According to r²SCAN+U, triclinic BaCaCo$_2$Fe$_2$O$_7$ (space group P1) has a Ba 5p orbital occupancy per atom of 5.9, a Ba 5p-band center vs. VBM (occupied states) of -12.25 eV, a Co 3d orbital occupancy per atom of 7.2, a Co 3d-band center vs. VBM (occupied states) of -2.86 eV, a Fe 3d orbital occupancy per atom of 5.8 and a Fe 3d-band center vs. VBM (occupied states) of -6.16 eV.
At the DFT (r2SCAN) level, triclinic ZnV$_2$O$_6$ (space group P$\bar{1}$) shows a B/G of 1.91, a longitudinal elastic wave velocity (v$_l$) of 6.13 km/s, a S-wave velocity V$_S$ of 3.40 km/s, an average acoustic velocity of 3.79 km/s, a Debye temperature (Θ$_D$) of 506 K and a κ$_{min}$ of 1.4 W/m·K.
At the DFT (r2SCAN) level, YbMg2Cu9 (space group P63/mmc) shows a computed band gap with SOC of 0.00 eV.
At the r²SCAN shifted to the HSE06 gap level, Cs2Na2B10O17 (space group C2/c) shows a n (λ = 589 nm, E at 34° to a) of 1.53, a n$_b$(589 nm) of 1.57 and a RI at 589 nm (18° from the c axis) of 1.59.